Computed values

Formula  Space group  Method  Remark  Total energy with respect to the Pmmm structure [meV/atom]
PbCsI2Br perovskite  P4/mmm  PET-OMAD-S (machine-learned potential)  -  -11.53
PbTlI2Br  P4/mmm  AM05  doubtful: it includes the strain energy of another functional's geometry  11.82